Relaxed structures from a DFT study of Si on Ga's site in GaAl3P4 (P-43m)

They can include metastable forms and reference structures, such as a clean host or a free molecule. Learned potentials proposed many of the starting structures, and made any amorphous part.

A periodic cell (Al36Ga11P48Si, charge +1), relaxed in r2SCAN:
96
Lattice="5.4726 10.9453 5.4726 5.4726 5.4726 -10.9453 -5.4726 10.9453 -5.4726" pbc="T T T"
Al 0.033 13.688 -13.681
P 1.371 15.053 -12.303
Al 2.737 8.216 -10.915
Ga -0.001 10.954 -10.942
Al 2.743 13.683 -10.934
Ga 0.002 16.425 -10.935
Al 2.736 19.155 -10.944
P 4.106 9.591 -9.576
P 1.369 12.321 -9.571
P -1.368 15.055 -9.575
P 4.102 15.06 -9.573
P 1.372 17.793 -9.573
P 4.103 20.523 -9.576
Al 2.737 5.506 -8.208
Al -0.005 8.221 -8.201
Al 5.446 8.213 -8.21
Al -2.737 10.979 -8.209
Al 2.735 10.954 -8.202
Al 0.006 13.695 -8.207
Al 5.468 13.685 -8.214
Al 2.732 16.422 -8.203
Al 5.471 19.156 -8.207
Al 2.738 21.892 -8.212
P 6.842 9.564 -6.854
P 4.105 23.278 -6.862
P 4.103 6.849 -6.836
P 1.37 9.582 -6.842
P -1.364 12.321 -6.842
P 4.104 12.325 -6.844
P 1.369 15.057 -6.831
P 6.832 15.058 -6.842
P 4.097 17.799 -6.841
P 1.37 20.529 -6.842
P 6.85 20.514 -6.838
Al 2.745 2.749 -5.478
Ga 0.003 5.482 -5.473
Al 2.738 8.223 -5.466
Ga 0.01 10.952 -5.47
Ga 5.478 10.952 -5.482
Al -2.736 13.687 -5.499
Al 2.738 13.686 -5.469
Al 8.21 13.687 -5.505
Ga -0.009 16.424 -5.468
Ga 5.461 16.426 -5.472
Al 2.727 19.158 -5.469
Al -2.736 8.214 -5.439
P -4.149 12.273 -4.151
P 9.623 15.1 -4.151
P 1.374 6.848 -4.103
P -1.358 9.582 -4.102
P 4.114 9.585 -4.104
P 1.372 12.321 -4.1
P 6.862 12.332 -4.11
P -1.382 15.038 -4.103
P 4.103 15.056 -4.102
P 1.361 17.804 -4.082
P 6.834 17.796 -4.102
P 4.085 20.528 -4.093
Al 0.029 2.743 -2.734
Al -2.728 5.469 -2.729
Al 2.744 5.481 -2.737
Al 0.01 8.21 -2.73
Al 5.476 8.214 -2.735
Al -2.735 10.919 -2.734
Al 2.743 10.95 -2.739
Al 0 13.682 -2.737
Al 5.475 13.685 -2.745
Al 2.732 16.42 -2.735
Al -0.031 19.162 -2.734
P 1.369 4.118 -1.367
P -1.372 6.852 -1.371
P 4.102 6.852 -1.369
P 1.372 9.587 -1.371
P -1.384 12.32 -1.383
P 4.104 12.326 -1.374
P 1.369 15.051 -1.37
P 6.852 15.056 -1.387
P -1.372 17.781 -1.373
P 4.084 17.806 -1.368
P 1.323 20.573 -1.321
Si 0.002 0.003 0.002
Ga 0.001 5.49 0.001
Al 2.731 8.212 -0.005
Ga -0.001 10.947 -0.001
Ga 5.473 10.954 -0.011
Al 2.738 13.683 -0.001
Ga -0.001 16.41 0
P 1.372 6.849 1.372
P 4.104 9.585 1.359
P 1.381 12.32 1.381
P 6.843 12.325 1.361
P 4.108 15.04 1.378
P 1.37 17.779 1.372
Al 2.729 5.466 2.73
Al 2.735 10.922 2.735
P 4.15 12.275 4.152
